Simulation summary

Calculations on a freestanding sheet of Ga4Te2SeS with GLLB-SC yield a calculated bandgap energy of 2.56 eV.
With HSE06@PBE, we obtain for LuInTa2O8 in P2 (+1.5% biaxial strain in the (001) plane) a calculated bandgap energy of 5.43 eV.